With r²SCAN, we obtain for TaFe3 in Fm-3m a near-Fermi-level density of states (DOS, window half-width ≈ 0.4 eV) of 0.650 states/eV per atom, an electron spin polarization in an energy window around E_F of 5.09 %, a polycrystalline shear modulus in the Voigt-Reuss-Hill approximation of 67.72 GPa, a Hill-averaged Young's modulus of 179.8 GPa, a largest local spin magnetic moment μ_spin of 2.835 Bohr magnetons and an enthalpy of mixing ΔH_mix with respect to pure Im-3m tantalum and Im-3m iron of -11.71 meV atom⁻¹. Calculations on HfTaSSe3 in Cm with PBE+D3(BJ) yield a near-Fermi-level density of states (DOS, window half-width ≈ 0.4 eV) of 0.350 states/eV per atom. With LDA, we obtain for ZrTiSe3Te in Pm a near-Fermi-level density of states (DOS, window half-width ≈ 0.4 eV) of 0.347 states/eV per atom. Calculations on Co2HfSi2 in I4/mmm with GGA-PBE yield a near-Fermi-level density of states (DOS, window half-width ≈ 0.4 eV) of 0.582 states/eV per atom. With GGA-PBEsol, we obtain for LuNi4P2 in P42/mnm a near-Fermi-level density of states (DOS, window half-width ≈ 0.4 eV) of 0.673 states/eV per atom. With LDA, we obtain for a Ge-for-Si substitution in MgSiTe3 in R3m (on 1 of 7 sublattice sites) a near-Fermi-level density of states (DOS, window half-width ≈ 0.4 eV) of 0.546 states/eV per atom. With GGA-PBE, we obtain for As substituting for S (next to 2 Ta and 1 W) in TaW2MoS8 in Pmm2 (1 in 16) a near-Fermi-level density of states (DOS, window half-width ≈ 0.4 eV) of 0.267 states/eV per atom. With PBE+D3(BJ), we obtain for an As-for-Se substitution (site 4 of 4) in Hf3Ta2S6Se4 in P3m1 (on 1 of 12 sublattice sites) a near-Fermi-level density of states (DOS, window half-width ≈ 0.4 eV) of 0.344 states/eV per atom. With r²SCAN, we obtain for a N-for-C substitution (site 3 of 3) in Ti8C5 in R-3m (on 1 of 10 sublattice sites) a near-Fermi-level density of states (DOS, window half-width ≈ 0.4 eV) of 0.448 states/eV per atom. With GGA-PBE, we obtain for a Mo-for-W substitution in Ti3WCN in Imm2 (doped with 12.5% molybdenum) a near-Fermi-level density of states (DOS, window half-width ≈ 0.4 eV) of 0.516 states/eV per atom. Calculations on CaMg2 in P63/mmc with PBEsol+D3(BJ) (remark: doubtful) yield a near-Fermi-level density of states (DOS, window half-width ≈ 0.4 eV) of 0.726 states/eV per atom. With GGA-PBEsol, we obtain for a neutral Mo-on-Ge antisite (next to 3 Ge, 3 Mo, 2 Si and 2 W) in W2MoGe2Si4 in Cm (27-atom cell) a near-Fermi-level density of states (DOS, window half-width ≈ 0.4 eV) of 0.305 states/eV per atom. With LDA, we obtain for HfZr2N3 in P-3m1 a near-Fermi-level density of states (DOS, window half-width ≈ 0.4 eV) of 0.309 states/eV per atom. With PBE+D3(BJ), we obtain for an As-for-Se substitution (next to 3 Ta) in WTaS2Se2 in P3m1 (on 1 of 8 sublattice sites) a near-Fermi-level density of states (DOS, window half-width ≈ 0.4 eV) of 0.388 states/eV per atom. Calculations on a Ni-for-Pt substitution (site 3 of 3) in Pt3PdSi4 in Pm (ε_biaxial = +1%, strain plane (010) in the ordered-cell basis, Ni doping level 16.7%) with GGA-PBEsol yield a near-Fermi-level density of states (DOS, window half-width ≈ 0.4 eV) of 0.273 states/eV per atom. With GGA-PBE, we obtain for BaSrAu10 in P6/mmm a near-Fermi-level density of states (DOS, window half-width ≈ 0.4 eV) of 0.371 states/eV per atom.